Computed values

CdZrSeO6 (P312)
functional: MACE-MPA-0 (machine-learned potential)
remark: without LO-TO splitting
highest phonon wavenumber at q = 0 (without LO–TO splitting): 629 cm⁻¹

As1 Ga3 N1 P1 (P3m1, No. 156), at 5 GPa
functional: PBEsol
a: 3.618 Å
unit-cell edge length c: 9.006 Å
density: 5.353 g cm⁻³
avg. NN distance rNN: 2.148 Å
min. P–1NN distance: 2.270 Å
d_max from P to its first coordination shell: 2.283 Å

Ba3SSe2 (P-3m1)
functional: PBEsol
total (electronic + ionic) dielectric constant: 14.1

In1 S3 Sb1 (Cmc21, No. 36), +2.4% uniaxial strain along [010], other dimensions held
functional: r2SCAN+D3(BJ)
remark: without LO-TO splitting
highest phonon wavenumber at q = 0 (without LO–TO splitting): 318 cm⁻¹

CrB-type scandium monosilicide (Cmcm, No. 63), -3% uniaxial strain along [010]
functional: HISS
remark: without LO-TO splitting
highest phonon wavenumber at q = 0 (without LO–TO splitting): 429 cm⁻¹

MgYSn2 (P4/mmm)
functional: HSEsol
theoretical VBM–CBM gap: 0.00 eV

Cd1 Mg2 Se3 Te1 Zn1 (Pmm2, No. 25)
functional: HSE06
heat of formation: -1.02 eV/atom

Cu1 Nb1 (P2/m, No. 10)
functional: PET-OMat-S (machine-learned potential)
remark: without LO-TO splitting
highest phonon wavenumber at q = 0 (without LO–TO splitting): 242 cm⁻¹

Si4GeSn3 (Cmm2)
functional: HSE06
lowest ω_opt(Γ) (< 0 if imaginary): 63.39 cm⁻¹

Cu1 La1 Pd4 (Cmmm, No. 65)
functional: PBEsol
vL (polycrystal): 4.597 km s⁻¹
shear sound speed (polycrystalline): 2.264 km s⁻¹
Debye characteristic temperature from elastic data: 292.5 K

Fe1 Rb1 Se2 (C2/c, No. 15), +1.6% biaxial strain in the (010) plane
functional: r2SCAN
magnetic moment: 0.00 μB per atom

Ba1 Ca5 O18 Sr2 Ta4 (P-6, No. 174)
functional: r2SCAN
remark: doubtful: the cell and its end members may not have kept one structure
ΔH_mix relative to Ba3SrTa2O9 (P63/m) and Ca3SrTa2O9 (P63/m): -2.401 meV atom⁻¹

copper(I) cyanide (P6mm, No. 183), on the lattice of AuCN
functional: HSE06+D3
remark: without LO-TO splitting
highest phonon wavenumber at q = 0 (without LO–TO splitting): 2240 cm⁻¹

Cd5SSeTe3 (R3m)
functional: Stillinger-Weber (force field)
remark: without LO-TO splitting
highest phonon wavenumber at q = 0 (without LO–TO splitting): 338 cm⁻¹

Co4 Ni1 Ta1 (F-43m, No. 216)
functional: optB88-vdW
V/N: 11.8 Å3/atom

Al3 Ca1 Ge2 La2 Pt1 (Amm2, No. 38)
functional: PBEsol
V/N: 21.3 Å3/atom

Bi1 P1 Sc2 (P63/mmc, No. 194), +1.5% biaxial strain in the (11-20) plane, other dimensions held
functional: HSE06
theoretical VBM–CBM gap: 0.00 eV

Pt4 Ru1 (R-3m, No. 166)
functional: HSE06
theoretical VBM–CBM gap: 0.00 eV

Ag3 C6 Li1 Na2 (R32, No. 155)
functional: PBEsol
direction-averaged optical dielectric constant: 3.846
static refractive index n(0) averaged over directions: 1.961
signed birefringence (nε − nω): 0.519

Ca3 Cd1 (Pm-3m, No. 221)
functional: HSE06
remark: doubtful
average Fermi velocity: 4.537 10⁵ m/s

Al1 H5 Na2 (P4/mmm, No. 123)
functional: LDA
hole effective mass (harmonic mean over directions): 0.802 mₑ

Ag5 Sc1 (F-43m, No. 216)
functional: PBEsol
compression modulus: 107 GPa

Cd2 Hg4 S1 Te5 (P3m1, No. 156), +0.5% uniaxial strain along [1-100]
functional: SOGGA
strain energy: 0.054 meV atom⁻¹
uniaxial stress (tension positive): 0.145 GPa

Al1 Co2 Si1 (Fm-3m, No. 225)
functional: PBEsol
magnetic moment: 0.28 μB per atom